First-principles data

crystal	space group	case	theory	remark	result
PtNiSi2	P4mm	(110) surface, 6.9 Å film	DFT (PBEsol)	-	density of states within about 0.2 eV of the Fermi level 0.275 states/eV per atom
GaAlAs2	R3m	(11-20) surface, 8.0 Å film	r2SCAN meta-GGA	-	surface energy 0.78 J/m²
VSe$_{2}$ (vanadium diselenide)	-	2D slab, under +1.5% of biaxial strain in its plane	DFT (PBEsol)	not the ground state	density of states within about 0.4 eV of the Fermi level 0.612 states/eV per atom; spin polarisation near the Fermi level -1.75 %; largest spin moment on one atom 0.449 μB
RhCuAl2	P4/mmm	(110) surface, 4.2 Å film	DFT (PBEsol)	-	work function 4.80 eV